SrTiO3 in the perovskite structure with 1 H_i and 1 Ti-site In per 8 f.u., lowest arrangement found, stress-free, space group P1, pseudocubic axes a ≤ b ≤ c
functional: r²SCAN+rVV10
remark: this method missed its lab check; the cell is polar, so this may be a frozen ferroelectric's response; omits the quantum motion that keeps real SrTiO3 non-polar
fraction of the c-axis ionic permittivity due to the soft mode: 0.19

16-formula-unit anatase TiO2 cell containing 1 Al_Ti and 1 F_O, lowest arrangement found, stress-free, space group Pm, the ideal anatase cell's axes a ≤ b
functional: DFT-LDA
remark: the same calculation in r2SCAN+rVV10 missed its lab check
fraction of the c-axis ionic permittivity due to the soft mode: 0.31